PET-OMat-S (machine-learned potential) gives ordered Mg1.5Zn1.5Y2Mn (I4/mmm) a highest zone-centre vibration of the computed cell of 260.2 cm⁻¹.
r²SCAN gives PbHg2MgS4 (I-4) a highest zone-centre vibration of the computed cell of 320.3 cm⁻¹.
PET-MAD-S 1.6 (machine-learned potential) gives Sc3PS2 (C2/m) a highest zone-centre vibration of the computed cell of 350.4 cm⁻¹.
SOGGA gives ordered In0.75Ga0.25As (Pmm2) a highest zone-centre vibration of the computed cell of 245.4 cm⁻¹.
SevenNet-l3i5 (machine-learned potential) gives PbSn3Cl8 (Cm) a highest zone-centre vibration of the computed cell of 212.6 cm⁻¹ and an energy of mixing from PbCl2 and SnCl2 in the P21/m structure of 0.872 meV/atom.
GGA-PBEsol predicts that PtNaRbC2 (P3m1) has a highest zone-centre vibration of the computed cell of 1801 cm⁻¹.
r²SCAN predicts that Rb3ScAl2Sb3H3 (R3) has a highest zone-centre vibration of the computed cell of 1620 cm⁻¹ and an energy of mixing from RbScSbH and RbAlSbH in the P3m1 structure of 17.25 meV/atom.
PET-OMat-S (machine-learned potential) gives Al2Co2Ge (C2/m) a highest zone-centre vibration of the computed cell of 371.8 cm⁻¹.
r²SCAN predicts that YCdRbCl6 (P312) has a highest zone-centre vibration of the computed cell of 258.5 cm⁻¹.
GGA-PBEsol gives CdPb4Se5 (I4/m) a highest zone-centre vibration of the computed cell of 141.7 cm⁻¹.
GGA-PBEsol gives Lu2O3 (Pnma) a highest zone-centre vibration of the computed cell of 613.9 cm⁻¹.
HSE gives TiGa3AlO8 (Cm) a highest zone-centre vibration of the computed cell of 828.1 cm⁻¹ and an energy of mixing from Ga4TiO8 and Al4TiO8 in the C2/m structure of 0.565 meV/atom.